compound & symmetry & case & lab value & theory & remark & result \\
\hline
ilmenite-type MgTiO3 & - & - & - & a thermal average over PBEsol's bands (fitted to HSE06's, with spin-orbit coupling) & - & valence-band conductivity effective mass based on HSE06 bands 3.911 m_0 \\
CdSiBi2 & I-42d & - & - & r²SCAN+rVV10 & - & cell volume per atom 33.1 A^3/atom \\
Ca3Zr2O7 & Cmcm & - & - & hybrid DFT (HSE06) & - & calculated E_gap 5.05 eV \\
ordered In0.5Al0.5N & Pna2_1, orthorhombic & - & In0.5Al0.5N (alloy, wurtzite, P63mc): optical gap 2.56 eV (film, sputtered on sapphire, degenerate n-type 10^20-10^21 cm-3, Burstein-Moss shifted) & DD-r²SCANH with spin-orbit coupling & - & calculated E_gap 3.30 eV \\
Au4Pb3 & Cmcm & (001) surface & - & DFT (r2SCAN) & - & surface energy 0.59 J m⁻² \\
pyrochlore Cd2Nb2O7 & - & - & - & HSE06, of the electrons alone, at long wavelengths & - & birefringence δ 0.000; real part of the refractive index 2.287 \\
Sc5O7 & C2/m, monoclinic & (20-3) face & - & DFT (r2SCAN) & - & surface energy 1.27 J m⁻² \\
Cd(OH)Cl & P6_3mc, hexagonal & - & - & r²SCAN+D4 & - & magnetic moment per atom 0.00 μ_B/atom \\
Na2ZnSiO4 & Pc, monoclinic & - & - & strained cells' levels (r²SCAN, without spin-orbit coupling) & - & hole deformation potential Ξh 1.2 eV \\
Ca4MgPb3 & I4/mcm, tetragonal & - & - & DFT (r2SCAN) & - & mass per unit volume 5.66 g cm⁻³; energy above the convex hull of competing phases 10 meV/atom; cohesive energy 2.95 eV/atom; density of states at the Fermi energy 0.77 per eV per atom \\
CaCu2O4 & I4_1/a, tetragonal & - & - & r²SCAN, quasi-harmonic to first order & - & αc (300 K, r²SCAN) 3.7 ppm/°C \\
PdTeI2 & P-1, triclinic & - & - & r²SCAN+rVV10 & - & cell volume per atom 31.3 A^3/atom \\
ZrW7 & P4/mmm, tetragonal & (201) face & - & r²SCAN+rVV10 & - & work function φ 4.14 eV \\
BaGaBi2 & C2/c, monoclinic & - & - & DFT (r2SCAN) & - & formation energy -0.58 eV/atom \\
Cr2TiSe4 & C2/m, monoclinic & - & - & r²SCAN, with independent particles & - & film extinction coefficient at 365 nm 1.50; optical constant n of the film at a wavelength of 365 nm 2.90 \\
Ba4SiP4 & P-43n, cubic & - & - & r²SCAN+rVV10 & - & magnetic moment per atom 0.00 μ_B/atom \\
SrCaTiNbO6 & F-43m, cubic & (210) face & - & DFT (r2SCAN) & - & surface energy 1.43 J m⁻² \\
HfSnO4 & P2/c & - & - & HSEsol & - & formation energy -2.73 eV/atom \\
Rb2Sn2S3 & I213 & - & - & r²SCAN+rVV10 & - & cell volume per atom 35.1 A^3/atom \\
monoclinic N2O4 & P2_1/c, monoclinic & (20-1) face & - & r²SCAN+rVV10 & - & surface energy 0.15 J m⁻² \\
Mo3Mn3B4 & Amm2, orthorhombic & - & - & DFT (r2SCAN) & the magnetic order is undecided & largest atomic magnetic moment 2.48 Bohr magnetons; spontaneous magnetization 0.00 T; magnitude of the spin polarisation of the Fermi-level density of states 0.00 %; magnetic energy difference ΔE = E_other − EFM (lowest-energy other order) -1 meV per magnetic atom \\
CuFeO3 & R-3, rhombohedral & gap: HSE06, wavelength: 193, thickness: 500 & - & r²SCAN+U with independent particles and HSE06's gap & - & variation of the optical absorption onset with polarisation 0.03 eV; linear absorption coefficient at a wavelength of 193 nm 102.26 per μm; photovoltaic efficiency limit for an absorber thickness of 500 nm 25.1 %; ion-clamped dielectric constant within the independent-particle approximation (IPA) 9.92 \\
Fe5Co & Cmmm, orthorhombic & (001) face & - & DFT (r2SCAN) & - & surface energy 2.63 J m⁻² \\
ScGaO3 & P6_3cm, hexagonal & - & - & DFT (r2SCAN) & - & largest principal value of the r2SCAN BTE lattice thermal conductivity tensor at 300 K 13.27 W/(m K) \\